First-principles data

ordered ZnSe0.5Te0.5 [R-3m] by r2SCAN+SOC (remark: doubtful: it includes the strain energy of another functional's geometry) → formation energy from the elements -0.36 eV/atom
Ca2Zn3O5 [R3m] by DFT (PBEsol) → formation energy from the elements -1.93 eV/atom
ordered Sc0.25Al0.5Ga0.25N [Pmm2] by RPA@r2SCAN → formation energy from the elements -1.31 eV/atom
Ga2Al3N5 [R3m] by DFT (r2SCAN) → formation energy from the elements -1.26 eV/atom
AuGeTe4 [C2/m] by MACE-MPA-0 (machine-learned potential) → formation energy from the elements -0.05 eV/atom
Y3FeSb [Pm-3m] by optB88-vdW → formation energy from the elements -0.28 eV/atom
Na2MnSnSTe3 [Cm] by hybrid DFT (HSE06) (remark: doubtful: it includes the strain energy of another functional's geometry) → formation energy from the elements -0.64 eV/atom
NbAsP [P4/nmm] by DFT (PBEsol) → formation energy from the elements -0.62 eV/atom
CaMg6Sc [P-6m2] by DFT (r2SCAN) → formation energy from the elements -0.03 eV/atom
Cd2LaPt2 [I4/mmm] by MS-PBEl → formation energy from the elements -0.69 eV/atom
GeV5 [Cmmm] by DFT (PBEsol) → formation energy from the elements -0.21 eV/atom
GaMgOP [Pca2_1] by DFT (LDA) (remark: doubtful: it includes the strain energy of another functional's geometry) → formation energy from the elements -1.48 eV/atom